Crystal  Space group  Functional  Result
tetragonal CdF₈Li₂Zr  I4̄, #82  r²SCAN  shortest Li–F bond length 1.88 Å; shortest Zr–F bond length 2.08 Å; shortest Cd–F bond length 2.27 Å
tetragonal Ce₄N₅U  I4/mmm, #139  r²SCAN  shortest U–N bond length 2.35 Å; shortest Ce–N bond length 2.48 Å